Simulation summary

orthorhombic ZrSnSe<sub>3</sub>S (space group Pmn2<sub>1</sub>, #31)
functional: r²SCAN+rVV10
electric field gradient V<sub>zz</sub> at S: -8.55 ×10²¹ V/m²
quadrupole asymmetry parameter for sulfur: 0.63
abs(C<sub>Q</sub>) for S: 14.3 MHz
highest nuclear quadrupole resonance frequency of sulfur: 7.64 MHz

orthorhombic Ca<sub>6</sub>Br<sub>5</sub>Cl<sub>7</sub> (space group Amm2, #38)
functional: r²SCAN+rVV10
hole effective mass along the c axis: 1.8 mₑ
b-axis hole mass m<sub>h</sub>,b: 2.7 mₑ
a-axis hole mass m<sub>h</sub>,a: 3.2 mₑ